Computed values

With hybrid DFT (HSE06), we obtain for ScZrPS6 (C2/c) a calculated direct band gap of 2.48 eV.
Calculations on triclinic C16S2Te (P1) with hybrid DFT (HSE06) yield a calculated direct band gap of 0.07 eV.
Calculations on monoclinic Ge2O6SrV (C2/c) with HSEsol yield a calculated direct band gap of 1.63 eV, a ρ of 5.07 g cm⁻³ and a ΔE vs. competing phases of 45 meV/atom.
With hybrid DFT (HSE06), we obtain for Cd3MnFe4Ga4S16 (P-42m) a calculated direct band gap of 2.14 eV.
With hybrid DFT (HSE06), we obtain for tetragonal zirconium tin oxide ZrSn2O4 (P4/nmm) a calculated direct band gap of 2.14 eV and a bandgap calculated with spin–orbit coupling (SOC) of 0.81 eV.
With r²SCAN+rVV10, we obtain for orthorhombic bismuth copper oxide Bi2Cu2O5 (Pna2_1) a calculated direct band gap of 1.24 eV.
Calculations on Cs2Na2Tc2O3(PO4)2 (P63/m) with hybrid DFT (HSE06) yield a calculated direct band gap of 3.57 eV, a ρ of 3.98 g cm⁻³ and a ΔE vs. competing phases of 66 meV/atom.
With hybrid DFT (HSE06), we obtain for monoclinic lead yttrium fluoride PbYF7 (P2_1) a calculated direct band gap of 5.16 eV.
With hybrid DFT (HSE06), we obtain for Ruddlesden-Popper Fe2O6Sr3 a calculated direct band gap of 3.60 eV, a ρ of 5.16 g cm⁻³ and a ΔE vs. competing phases of -14 meV/atom.
Calculations on orthorhombic lithium oxide LiO2 (Pbca) with hybrid DFT (HSE06) yield a calculated direct band gap of 2.27 eV.
Calculations on monoclinic barium calcium oxide Ba3Ca2O5 (C2/m) with DFT (r2SCAN) yield a calculated direct band gap of 2.97 eV.
Calculations on SeO2 (P42/mbc) with hybrid DFT (HSE06) yield a calculated direct band gap of 5.34 eV.
Calculations on tetragonal strontium copper oxide SrCu4O3 (I-4) with DFT (r2SCAN) yield a calculated direct band gap of 1.14 eV.
With hybrid DFT (HSE06), we obtain for Ba2MnAuTe2F3 (C2/m) a calculated direct band gap of 1.90 eV.
Calculations on MgMo2O4 (Fd-3m) with hybrid DFT (HSE06) yield a calculated direct band gap of 2.62 eV, a ρ of 5.71 g cm⁻³ and a ΔE vs. competing phases of 121 meV/atom.
With r²SCAN+rVV10, we obtain for MoSbS4 (P-1) a calculated direct band gap of 0.52 eV.